Computed values

hydroxylated α-Al2O3(0001), with 15.3 bridging OH per nm², reaction O-AlMe(OiPr)* + O → O-Al(OiPr)(CH2)* + OH (hydrogen abstraction by a radical; following O-H* + AlMe2(OiPr) → O-AlMe(OiPr)* + CH4; the grafted Al is bonded to one O and one OH of the surface), 1.37 nm² cell
functional: r2SCAN+rVV10
remark: not checked against measurements
ΔE from infinitely separated reactants to infinitely separated products: -0.30 eV

S/NiSi(010) (coverage 14.2 atoms nm⁻², clean starting surface, Pnma cell with b shortest), 1.13 nm² supercell
functional: r2SCAN+rVV10
remark: a rebuilt layer, which a real surface needn't reach; the starting surface has a lower form
q_Si from Bader analysis before modification, averaged over surface Si that will bond to 1 added S: 0.29 e
avg. Bader partial charge, surface Si carrying 1 added S, after modification: 0.97 e
mean bond distance ⟨r⟩ before surface treatment for the surviving backbonds to Ni and Si of a surface Si atom to which the treatment attaches 1 S: 2.365 angstrom
average bond length d_avg of unbroken back bonds to Ni and Si (modified surface, surface Si bonded to 1 added S): 2.305 angstrom

Ge dangling bond backed by two Si and one Ge near the interface of SiO2 on relaxed Si0.75Ge0.25(001), 0.9 Å into the Si0.75Ge0.25 from interface 1, total charge 0, reaction: Ge• + H2O → Ge-OH + H
functional: DFT-HSE06
remark: one path at one site in one model; the released atom ends up bonded, not free; an end point may not be fully relaxed; not checked against measurements
activation barrier in the forward direction: 0.90 eV
energy of the transition state relative to the final state: 0.70 eV
total-energy change from initial to final state: 0.20 eV

β-Si3N4(0001) functionalized with NH2 at 6.0/nm² and NH at 6.0/nm², band of the symmetric N-H stretch of weakly hydrogen-bonded NH2 bonded to Si (5 modes per cell) at the reacting site before the step N-MoF5* + NH3 → N-MoF4(NH2)* + HF (earlier: MoF6 binds at N-H and loses F as HF; one surface proton had also moved), 1.5 nm² surface cell
functional: r2SCAN+rVV10
mean length of the bonds involved in the stretch: 1.012 angstrom
longitudinal interatomic force constant (Cartesian IFC) of the bond: 41.8 eV/Å²
d_HB(H···F/N): 2.40 angstrom

Sc_Co defect 0.1 Å beneath the Co/Si-terminated (100) surface of CoSi, Sc displaced from the lattice site after relaxation
functional: rev-vdW-DF2
remark: this method missed its lab check on pure metals; the clean slab may be magnetic
E_sub (Sc from Sc(s), Co to FM Co(s)): -0.38 eV

gas-phase ligand exchange Rh(acac)(cod) + BCl3 → Rh(cod)Cl + BCl2OC(CH3)(CHC(CH3)(O)), acac: acetylacetonate, cod: 1,5-cyclooctadiene
functional: ωB97X-D3(BJ)
d(Rh-O) for the reacting bond of reactant 1: 2.05 angstrom
MBO of the reacting Rh–O bond in reactant 1: 0.70
q_Hirshfeld(Rh) in the first reactant: 0.34 e
length of the reacting B–Cl bond in the second reactant: 1.74 angstrom
Mayer bond order of the reacting B-Cl bond in the second reactant: 1.33
charge on the boron centre in the second reactant by Hirshfeld partitioning: 0.16 e

GaP (F-43m) at 6.25% C occupancy of the P site (1.5×10²¹ C atoms per cm³), periodically doped with neutral impurities, r2SCAN cell parameters from before doping, excluding SOC
functional: DFT-r2SCAN
remark: not checked against measurements
Fermi level penetration into the valence band (rigid bands of the pure host, same hole density): 0.335 eV
rigid-band density of states at the Fermi level of the undoped host at the same hole concentration: 7.3e+21 per eV per cm³

hexagonal La2O3, pair made of Zr on the La site and a vacant O site, charge 0, spin 1/2, on the O site with 4 La at a mean 2.39 Å, about Cs symmetry, nucleus: Zr with 4 O at 2.06 to 2.24 Å, part of the defect and with the most spin
functional: DD-PBE0 on HSE06 geometries
remark: hardly checked against measurements for such a metal; this charge is never the stable one; the isotropic part lacks core polarization
⁹¹Zr anisotropic hyperfine coupling constant b (A∥ = a + 2b): -4.44 MHz

Ga on As's site near the interface of Al2O3 on As-terminated GaAs(001), 1.5 Å into the GaAs from interface 2, the lower As-terminated (001) face of GaAs against Al2O3, at a site bonded to 1 Al + 1 As + 2 Ga, Fermi level at the VBM of GaAs, against α-Ga and grey As
functional: DFT-HSE06
remark: one site in one model; a hybrid's energy for a metal is a doubtful reference; not checked against measurements
formation energy of the defect with charge q = -1: 1.84 eV
formation energy of the defect with charge q = -2: 2.70 eV

gas-phase abstraction step Al(CH3CH(CH3)O)(CH3)2 + F → Al(CH3CH(CH2)O)(CH3)2 + HF
functional: ωB97X-D3(BJ)
d(C-H) for the reacting bond of reactant 1: 1.10 angstrom
MBO of the reacting C–H bond in reactant 1: 0.97
q_Hirshfeld(Al) in the first reactant: 0.61 e
Hirshfeld charge of the reaction-site C atom in the first reactant: -0.12 e

first intermediate in the aqueous cleavage of the Si-O bond of Si(OH)3-OH by acid hydrolysis with H3O⁺, 6 further explicit waters, etchant at 1 mol/L, associative path; at this point: adduct
functional: B3LYP-D4/C-PCM
Si-O bond distance (bond to the leaving group): 1.850 angstrom

amorphous GeSe, reaction Ge-Ge + NH3 → Ge-NH2 + H-Ge of one molecule with one Ge-Ge bond, at one 2.5 Å bond picked for a low transition state, with the attacked Ge bonded to 4 Ge, and the leaving Ge to 3 Se and 1 Ge at angles of 92°, 93° and 148° to the bond
functional: PBE0-D3(BJ) on r2SCAN+rVV10 geometries
remark: a learned potential made the glass
theoretical band gap at Γ of the host cell before the molecule is added: 1.97 eV
theoretical zone-center band gap of the supercell with the intact molecule next to the reaction site: 1.92 eV
theoretical cell bandgap at the Γ point after the reaction: 2.05 eV

a Ga vacancy near the interface of HfO2 on GaAs(110), 7.1 Å into the GaAs from interface 2, the lower (110) face of GaAs against HfO2, at a site bonded to 4 As
functional: DFT-r2SCAN
remark: one site in one model; the same calculation in HSE06 missed its lab check
energy of the -2/-3 transition level relative to the valence-band edge of GaAs: 0.50 eV

amorphous In-Ga-Zn oxide (In:Ga:Zn = 1:4:1), O atom (bonded to 1 In and 2 Ga; to 1 In and 3 Ga without the defect; 2.12 Å from the defect) at an O vacancy holding one H (charge +1; as H on metal; the missing O was bonded to 1 In, 1 Ga and 2 Zn; nearest metals Zn at 1.9 Å, Zn at 1.9 Å, In at 2.2 Å, Ga at 2.5 Å and Ga at 3.6 Å)
functional: DFT-r2SCAN
remark: not checked against measurements; a learned potential made the glass; without the cell's charged background, about 0.2 eV higher per unit of positive charge; with the core hole its sign may differ
initial-state contribution to the O 1s binding energy shift from the average over O atoms in the defect-free film: -0.01 eV
ΔE_B(O 1s, initial state) with respect to the same site in the defect-free cell: 0.07 eV

O-deficient orthorhombic Pca2_1 ZrO2 with uncompensated vacancies on 1.56% of the O sites, sharing the in-plane lattice of the polar phase's (111) film at 0% biaxial strain, in the orientation where its own energy is lowest, Zr32O63 computational cell
functional: DFT-r2SCAN
remark: not checked against measurements
relative energy (polar Pca2_1 film = 0): 0.0 meV per formula unit

zircon-type ZrSiO4, pair made of F on the O site and Y on the Zr site, lowest-energy structure taken separately for each charge
functional: DFT-HSE06
remark: the supercell may bias an open shell's anisotropy; a charge isn't stable at this strain; not checked against measurements
thermodynamic transition level ε(+1/0) relative to the valence band maximum under -2% biaxial strain in the (001) plane: -0.003 eV

NH-decorated O vacancy near the interface of amorphous Al2O3 on a β-Ga2O3(-201) substrate, within non-crystalline Al2O3, 1.1 Å from interface no. 1
functional: TASK
remark: one site in one model; one charge is only metastable; the glass itself may hold the carrier; the passivant doesn't stay bonded at the defect; the same calculation in HSE06 missed its lab check
(+1/0) defect level above E_V of β-Ga2O3: 0.54 eV

fluorine-terminated bixbyite-type Y2O3(111) with a F surface density of 3.1 nm⁻², reaction Y(HCOO)* + F* + HCOOH(g) → Y(HCOO)2* + HF(g) at a top Y atom (originally bonded to 3 O and 3 F), 1.94 nm² supercell
functional: rev-vdW-DF2//r2SCAN+rVV10
remark: not checked against measurements; a state may be metastable
reaction energy of ligand uptake: 0.21 eV

sphalerite-type ZnS(110) with a 2:1 mix of molecular and dissociated (SH + H) H2S, totaling one molecule per surface Zn, band of the antisymmetric Si-C stretch of CH3 bonded to Si (mixed with the rock of CH3 bonded to Si; one mode per cell) at the reacting site after the step S-H* + SiMe3(NMe2) → S-SiMe3* + HNMe2, 1.2 nm² surface cell
functional: DFT-PBEsol
remark: the product may have lower forms
mean length of the bonds involved in the stretch: 1.861 angstrom

amorphous multicomponent oxide with In, Ga and Zn cations in a mole ratio of 2:1:3, O atom (bonded to 3 In and 1 Zn; 3.27 Å from the defect) at an O vacancy (charge 0; the missing O was bonded to 2 In and 2 Zn; nearest metals Zn at 1.4 Å, In at 1.8 Å, Zn at 1.9 Å, In at 2.5 Å and In at 3.5 Å)
functional: HSE06 on r2SCAN geometries
remark: such values missed their lab check; a learned potential made the glass
¹⁷O quadrupolar coupling constant C_Q: 1.26 MHz

the reaction SiHI3* → SiI3* + H* on Co/Si-terminated CoSi2(110)
functional: rev-vdW-DF2
remark: not checked against measurements
ΔE_rxn (species adsorbed separately): -1.06 eV

diamond-cubic Ge in #227, pair made of a N substitutional and a vacancy, at the measured lattice, charge -1, atom: Ge with 1 N at 1.95 Å and 3 Ge at 2.47 to 2.53 Å, 2.0 Å from the defect
functional: HSE06 ΔSCF on r2SCAN geometries
remark: such values missed their lab check; the ground state's spin is unsure; one k-point can split like atoms by about 0.3 eV
Ge 2p binding energy shift with respect to the pristine bulk: 0.29 eV

gaseous HfCp2(OH)2, name: bis(cyclopentadienyl)dihydroxohafnium
functional: binary-encounter-Bethe (BEB) theory on G0W0 levels//ωB97X-D3(BJ)
remark: not checked against measurements
electron-impact TICS at 10 eV: 0.722 Å²
electron-impact TICS at 12 eV: 2.34 Å²
electron-impact TICS at 15 eV: 5.87 Å²
electron-impact TICS at 20 eV: 12.8 Å²
electron-impact TICS at 30 eV: 22.7 Å²
electron-impact TICS at 50 eV: 30.9 Å²

amorphous multicomponent oxide with In, Ga and Zn cations in a mole ratio of 10:1:1, O atom (neighbours In at 2.03 Å (which has 5 O), In at 2.03 Å (6 O), In at 2.12 Å (5 O); 3.04 Å from the defect) at interstitial H (charge -1; as H on metal; nearest metals In at 1.7 Å, Zn at 2.2 Å, Ga at 3.0 Å, In at 3.1 Å and In at 3.5 Å)
functional: DFT-r2SCAN
remark: such values missed their lab check; a learned potential made the glass; usually not the lowest form at this charge; includes a lasting rearrangement of the glass
¹⁷O quadrupolar coupling constant C_Q: 4.90 MHz
quadrupole asymmetry parameter η: 0.21

amorphous In2O3 capped with amorphous HfO2, In atom (bonded to 4 O at 2.06 to 2.17 Å; 2.6 Å from the defect's centre; 3.0 Å into the amorphous In2O3 from the interface) at an O vacancy with 2 N in place of 2 O beside it (charge +2; 0.6 Å into the amorphous In2O3 from the interface) in a stack
functional: DFT-HSE06
remark: one small model of the interface; includes a wider rearrangement of the stack
q_In (IAO, ground state): 1.21 e

baddeleyite (ZrO2), Ru on the Zr site, charge -1, spin 1/2, about C1 symmetry, nucleus: O with 1 Ru at 2.00 Å and 2 Zr at 2.05 to 2.08 Å, 2.0 Å from the atom with the most spin
functional: PBEsol on HSE06 geometries
a_iso(¹⁷O): -1.04 MHz
uniaxial hyperfine constant b of the oxygen-17 nucleus (A∥ = a + 2b): -5.58 MHz
electric quadrupole interaction constant eQV_zz/h of O-17: -3.58 MHz
Voronoi atomic spin population ρ: 0.030 electrons

Pt in #225, step running along the [010] direction on the (100) facet, obtained from the unreconstructed stepped (301) surface with single-layer steps and 5.9 Å terraces
functional: DFT-PBEsol
reduction in step energy per period due to relaxation: 250 meV
number of missing neighbors within 3.32 Å per step period, in excess of those of the terraces: 2
repeat distance along the step: 3.92 angstrom
height difference between adjacent terraces: 1.96 angstrom

substitutional N on an O site with added H near the amorphous SiO2/amorphous InGaZnO4 interface, within non-crystalline InGaZnO4, 1.3 Å from interface no. 1
functional: HISS
remark: one site in one model; shallow levels aren't counted; the passivant doesn't stay bonded at the defect; includes a wider rearrangement of the stack; a more oxidized form may be more stable
stable charge state at the a-InGaZnO4 VBM: 6 e
q(E_F = E_CBM), a-InGaZnO4: 0.00 e

fluorine substituting for oxygen in amorphous InGaZnO4 generated with a cooling rate of 3 K/ps, averaged over sites
functional: HSE06 (relaxed in HSE06) + transition-state theory with r2SCAN prefactors
remark: a learned potential made the glass; not checked against measurements; a lower hop is often missed; one hop doesn't show how mobile it is
log10 k_hop for F relocating by its lowest-barrier hop, k in s⁻¹, q = +1, 100 °C: -8.5
log10 k_hop for F relocating by its lowest-barrier hop, k in s⁻¹, q = +1, 250 °C: -2.2
log10 k_hop for F relocating by its lowest-barrier hop, k in s⁻¹, q = +1, 400 °C: 1.3

ZrHfO4 in #7, pair made of La on the Hf site and a vacant O site, polar orthorhombic phase, Hf and Zr in alternate (001) planes, charge -2, spin 1/2, on the O site with 2 Hf and 1 Zr at a mean 2.11 Å, about C1 symmetry, nucleus: Zr with 7 O at 2.00 to 2.29 Å, with the most spin
functional: DFT-HSE06
remark: hardly checked against measurements for such a metal; the orbital term is left out, and may be large; the isotropic part lacks core polarization
⁹¹Zr anisotropic hyperfine coupling constant b (A∥ = a + 2b): -10.5 MHz

a-GaZnO (Ga:Zn = 1:1), O atom (neighbours Ga at 1.83 Å (which has 5 O), Ga at 1.90 Å (5 O), Zn at 2.18 Å (6 O)), quenched structure 4, no defects, broadening of 1 eV, energy axis shifted so the ZnO peak matches experiment
functional: r2SCAN with a full core hole
remark: not checked against measurements; a learned potential made the glass
peak absorption cross section at the oxygen K edge (1st peak out of 2): 1.24 Mb
O K-edge absorption cross section at the 2nd of 2 peaks: 0.57 Mb

amorphous multicomponent oxide with In, Ga and Zn cations in a mole ratio of 3:2:1, O atom (bonded to 3 In and 1 Ga; 3.07 Å from the defect) at an O vacancy holding one H (charge -1; as H on metal; the missing O was bonded to 3 In; nearest metals In at 1.9 Å, In at 2.0 Å, In at 2.4 Å, In at 3.0 Å and Ga at 3.5 Å)
functional: LAK on r2SCAN geometries
remark: such values missed their lab check; a learned potential made the glass; metals trap two of the electrons, and in HSE06 such forms are almost never as stable as charge +1
¹⁷O quadrupolar coupling constant C_Q: 1.45 MHz